LaZnSi [P-6m2] / HSE06 / density of states within about 0.2 eV of the Fermi level: 0.513 states/eV per atom / mean Fermi velocity: 4.559 10⁵ m/s
SrScSb (strontium scandium antimonide) [I4/mmm, tetragonal] / v2-sregTM / density of states within about 0.2 eV of the Fermi level: 1.268 states/eV per atom
V<sub>2</sub>S<sub>3</sub> (vanadium sulfide) [R-3c, rhombohedral] / rSCAN / density of states within about 0.2 eV of the Fermi level: 0.619 states/eV per atom
Au<sub>3</sub>Cu<sub>7</sub> intermetallic [C2/m, monoclinic], +2.4% uniaxial strain along [100], other dimensions held / HSE06 / density of states within about 0.2 eV of the Fermi level: 0.223 states/eV per atom
TiMoCN [R3m, rhombohedral], on the lattice of TiZrCN / MS-PBEl / density of states within about 0.2 eV of the Fermi level: 0.438 states/eV per atom / mean Fermi velocity: 4.573 10⁵ m/s
Sc<sub>2</sub>BiS (scandium bismuth sulfide) [R-3m, rhombohedral] / BLYP / density of states within about 0.2 eV of the Fermi level: 0.561 states/eV per atom / mean Fermi velocity: 4.005 10⁵ m/s
Hf<sub>2</sub>ZrSe<sub>3</sub>Te<sub>3</sub> [P3m1, trigonal] / LDA / density of states within about 0.2 eV of the Fermi level: 0.223 states/eV per atom
NbNi<sub>4</sub> intermetallic [R-3m, rhombohedral] / r2SCAN / density of states within about 0.2 eV of the Fermi level: 1.164 states/eV per atom / spin polarisation near the Fermi level: -58.95 % / shear modulus (Hill average): 52.45 GPa / Young's modulus (Hill average): 144.0 GPa / elastic constant C11: 263.1 GPa / elastic constant C12: 177.9 GPa
YFeNi4 [F-43m] / r2SCAN+rVV10 / density of states within about 0.2 eV of the Fermi level: 0.889 states/eV per atom / spin polarisation near the Fermi level: -75.88 % / largest spin moment on one atom: 3.313 μB
MgCo<sub>2</sub> intermetallic [Fd-3m, cubic], spins up-up-down-down / PBEsol+SOC / density of states within about 0.2 eV of the Fermi level: 1.666 states/eV per atom / largest spin moment on one atom: 0.463 μB / largest orbital moment on one atom, in size: 0.038 μB / energy relative to the parallel start: 70.51 meV per Co atom
ScPdNiGa [F-43m] / r2SCAN / density of states within about 0.2 eV of the Fermi level: 0.528 states/eV per atom / mean Fermi velocity: 5.630 10⁵ m/s / shear modulus (Hill average): 36.97 GPa / Young's modulus (Hill average): 102.2 GPa / elastic constant C11: 172.0 GPa / elastic constant C12: 129.9 GPa
Sr<sub>2</sub>RuZnO<sub>6</sub> (strontium ruthenium zinc oxide) [I4/m, tetragonal] / r2SCAN / density of states within about 0.2 eV of the Fermi level: 0.412 states/eV per atom / spin polarisation near the Fermi level: 100 % / shear modulus (Hill average): 44.68 GPa / Young's modulus (Hill average): 121.9 GPa / elastic constant C11: 232.9 GPa / elastic constant C12: 82.56 GPa
CoAl<sub>8</sub> intermetallic [I4/mmm, tetragonal] / PBEsol / density of states within about 0.2 eV of the Fermi level: 0.540 states/eV per atom
Y<sub>2</sub>Cu<sub>2</sub>In intermetallic [P4/mbm, tetragonal], +0.8% uniaxial strain along [110] / r2SCAN / density of states within about 0.2 eV of the Fermi level: 0.745 states/eV per atom / energy relative to the unstrained cell: 0.374 meV/atom / uniaxial stress, positive in tension: 0.642 GPa
HfSe (hafnium selenide) [P6<sub>3</sub>/mmc, hexagonal] / r2SCAN / density of states within about 0.2 eV of the Fermi level: 0.266 states/eV per atom / mean Fermi velocity: 5.328 10⁵ m/s
Ta<sub>2</sub>GaSi (tantalum gallium silicide) [P6<sub>3</sub>/mmc, hexagonal] / MS-PBEl / density of states within about 0.2 eV of the Fermi level: 0.531 states/eV per atom
CrFe<sub>5</sub>Tl<sub>2</sub> intermetallic [I4/mmm, tetragonal] / PBEsol / density of states within about 0.2 eV of the Fermi level: 0.793 states/eV per atom / spin polarisation near the Fermi level: 6.38 % / shear modulus (Hill average): 54.26 GPa / Young's modulus (Hill average): 143.2 GPa / elastic constant C11: 234.3 GPa / elastic constant C12: 52.61 GPa
HfGaS<sub>2</sub> (hafnium gallium sulfide) [R-3m, rhombohedral] / optB88-vdW / density of states within about 0.2 eV of the Fermi level: 0.475 states/eV per atom / mean Fermi velocity: 5.283 10⁵ m/s / elastic constant C11: 96.78 GPa / elastic constant C12: 27.17 GPa / elastic constant C13: 7.28 GPa / elastic constant C33: 78.84 GPa
W<sub>2</sub>GaC (tungsten gallium carbide) [R3m, rhombohedral], on the lattice of Nb2GaC / PBEsol / density of states within about 0.2 eV of the Fermi level: 0.651 states/eV per atom / mean Fermi velocity: 4.732 10⁵ m/s / shear modulus (Hill average): 76.59 GPa / Young's modulus (Hill average): 194.3 GPa / elastic constant C11: 241.3 GPa / elastic constant C12: 74.44 GPa
Y2MnPt4As3 [P-4m2], on the lattice of Y2MnNi4As3 / PBEsol / density of states within about 0.2 eV of the Fermi level: 0.498 states/eV per atom / spin polarisation near the Fermi level: 20.59 % / largest spin moment on one atom: 2.768 μB
FeIrPdGa intermetallic [F-43m, cubic] / r2SCAN / density of states within about 0.2 eV of the Fermi level: 0.719 states/eV per atom / mean Fermi velocity: 3.268 10⁵ m/s / spin polarisation near the Fermi level: -54.00 % / largest spin moment on one atom: 3.368 μB
FeCo2Ga [Fm-3m] / PBEsol / density of states within about 0.2 eV of the Fermi level: 0.286 states/eV per atom / mean Fermi velocity: 5.955 10⁵ m/s / spin polarisation near the Fermi level: 51.26 % / shear modulus (Hill average): 96.55 GPa / Young's modulus (Hill average): 252.2 GPa / elastic constant C11: 284.5 GPa
Ir<sub>3</sub>Co intermetallic [I4/mmm, tetragonal], -2% uniaxial strain along [001] / HSE12s / density of states within about 0.2 eV of the Fermi level: 0.407 states/eV per atom / spin polarisation near the Fermi level: -2.24 % / largest spin moment on one atom: 2.541 μB
Ta<sub>7</sub>Ni intermetallic [I4/mmm, tetragonal] / LDA / density of states within about 0.2 eV of the Fermi level: 0.751 states/eV per atom